Compound & Space group & System & Method & Remark & Result \\
\hline
1T-CrS$_2$ & - & - & r2SCAN+D3(BJ) & - & density of states within about 0.4 eV of the Fermi energy 0.875 states/eV per atom \\
FeN$_2$ & Pnnm & (010) face, d$_{slab}$ = 9.1 Å & TM & doubtful & E$_{vac}$ − E$_F$ 4.21 eV \\
ZnNiRhHf & I$\bar{4}$m2 & - & r2SCAN+rVV10 & - & density of states within about 0.2 eV of the Fermi energy 0.316 states/eV per atom; average electron speed at the Fermi level 6.203 10⁵ m/s \\
YZrGe & P4/nmm & (100) surface, 4.1 Å film & DFT (r2SCAN) & - & E$_{surf}$ 1.47 J m-2 \\